| Crystal | Case | Method | Remark | XPS chemical shift of Hf 4f7/2 from the substrate component [eV] |
|---|---|---|---|---|
| fluorinated monoclinic HfO2(-111), with 18.3 F per nm² | surface Hf atom (bonded to 7 O and F; 5.5 Å below the adsorbate-free surface's top heavy atom) beside intact adsorbed NMe3, coverage 0.76 per nm² | HSE06 ΔSCF on r2SCAN+rVV10 geometries | its lab check passed, but had no case like this; the surface is metastable, as it has a lower form; a bond of the surface opens; less sure for a transition metal in a compound | 0.12 |